amorphous 1:4:1 indium-gallium-zinc oxide, Ga atom (bonded to 5 O; to 6 O without the defect; 3.25 Å from the defect) at an O vacancy holding one H (charge -1; as H on metal; the missing O was bonded to 1 In, 2 Ga and 1 Zn; nearest metals Zn at 2.1 Å, In at 2.2 Å, Ga at 2.2 Å, Ga at 2.8 Å and Zn at 3.1 Å) | HSE06 on r²SCAN geometries (remark: such values missed their lab check; a learned potential made the glass; it may ionize in a larger cell; metals trap two of the electrons, and in HSE06 such forms are almost never as stable as charge +1) | ⁷¹Ga quadrupole coupling constant (C_Q): 17.8 MHz
amorphous indium-gallium oxide (1:2 In:Ga), Ga atom (bonded to 4 O; 3.80 Å from the defect) at interstitial H (charge +1; as a hydroxyl; nearest metals Ga at 2.4 Å, In at 2.8 Å, Ga at 2.8 Å, In at 3.0 Å and Ga at 3.1 Å) | r²SCAN (remark: such values missed their lab check; a learned potential made the glass) | ⁷¹Ga quadrupole coupling constant (C_Q): 22.2 MHz | electric-field-gradient (EFG) asymmetry η: 0.40
amorphous In-Ga oxide (In:Ga = 1:5), Ga atom (bonded to 4 O; 3.55 Å from the defect) at an O vacancy holding one H (charge -1; as H on metal; the missing O was bonded to 1 In and 2 Ga; nearest metals Ga at 1.7 Å, In at 1.9 Å, Ga at 2.1 Å, Ga at 3.1 Å and Ga at 3.6 Å) | r²SCAN (remark: such values missed their lab check; a learned potential made the glass; metals trap two of the electrons, and in HSE06 such forms are almost never as stable as charge +1; the sign means little, as η is near 1) | ⁷¹Ga quadrupole coupling constant (C_Q): -16.4 MHz | electric-field-gradient (EFG) asymmetry η: 0.99
amorphous Ga-Zn oxide (Ga:Zn = 5:1), Ga atom (bonded to 4 O; 3.86 Å from the defect) at an O vacancy with one H 4.0 Å away (charge +1; as H on metal; the missing O was bonded to 3 Ga; the metals nearest to the vacant site are Ga at 1.7 Å, Ga at 2.1 Å, Ga at 2.4 Å, Ga at 3.0 Å and Ga at 3.4 Å) | HSE06 on r²SCAN geometries (remark: such values missed their lab check; a learned potential made the glass; includes a lasting rearrangement of the glass; the sign means little, as η is near 1) | ⁷¹Ga quadrupole coupling constant (C_Q): -19.6 MHz